First-principles data

At the PBEsol level, trigonal Ga1 In2 P3 (P3m1) shows an average electron effective mass of 0.07 m₀. According to PBEsol, trigonal Al1 Ga4 In1 P6 (P3m1) (1 + 1 superlattice) (remark: doubtful) has an average electron effective mass of 0.40 m₀. According to PBEsol, cubic cesium lead chloride (Pm-3m) has an average electron effective mass of 0.25 m₀. According to PBE, monoclinic ordered InI₀.₅Br₀.₅ (C2/m) (2 + 2 superlattice) has an average electron effective mass of 0.21 m₀. At the rSCAN level, Mo4S4Se3Te (Pm) shows an average electron effective mass of 0.63 m₀. At the rev-vdW-DF2 level, monoclinic Ge3 S1 Se2 Sn1 Te1 (Pm) (1 + 1 superlattice) shows an average electron effective mass of 0.24 m₀. At the PBE level, tetragonal BST50 (P4/mmm) (2 + 2 superlattice) shows an average electron effective mass of 0.58 m₀. According to MS2, trigonal Hg1 Mg2 Pb1 Se4 (P3m1) (1 + 1 superlattice) has an average electron effective mass of 0.15 m₀. At the r2SCAN level, tetragonal Hf1 O6 Pb2 Zr1 (P4mm) (1 + 1 superlattice) shows an average electron effective mass of 0.33 m₀. According to LDA, rhombohedral Mo1 S1 Te1 (R3m) has an average electron effective mass of 0.47 m₀. At the rev-vdW-DF2 level, WMoSeSTe2 (P3m1) (1 + 1 superlattice) shows an average electron effective mass of 0.51 m₀. According to PBEsol+D3(BJ), trigonal C4 Ge1 Si1 Sn2 (P3m1) (1 + 1 superlattice) has an average electron effective mass of 0.32 m₀. At the PBEsol level, tetragonal Ba1 Hf1 O6 Pb1 Sn1 (P4mm) (1 + 1 superlattice) shows an average electron effective mass of 0.42 m₀. At the PBE level, tetragonal ordered CaTe₀.₅Se₀.₅ (P4/nmm) (4 + 4 superlattice) (remark: doubtful) shows an average electron effective mass of 0.33 m₀. At the PBE level, CuGaSeS (I212121) (1 + 1 superlattice) shows an average electron effective mass of 0.06 m₀. At the PBEsol level, orthorhombic Ag1 Au2 Na1 O2 (Cmme) (1 + 1 superlattice) shows an average electron effective mass of 1.14 m₀. According to rev-vdW-DF2, hexagonal germanium carbide (P-6m2) has an average electron effective mass of 0.38 m₀. At the PBEsol level, GaAlSbAs (Cm) (2 + 2 superlattice) (remark: doubtful) shows an average electron effective mass of 0.06 m₀. According to r²SCAN+rVV10, SnGeSeTe (Pm) has an average electron effective mass of 0.20 m₀. According to PBEsol+SOC, cubic perovskite barium zirconate has an average electron effective mass of 0.50 m₀. According to PBEsol, B2AsSb (R3m) has an average electron effective mass of 0.30 m₀. At the PBEsol+SOC level, hexagonal C3 Hf1 Si2 (P6₃mc) shows an average electron effective mass of 0.85 m₀. According to PBE, tetragonal Cd1 Cs2 I6 Sn1 (P4/m) has an average electron effective mass of 0.36 m₀. At the TPSS level, cubic scandium aluminate (Pm-3m) shows an average electron effective mass of 0.60 m₀.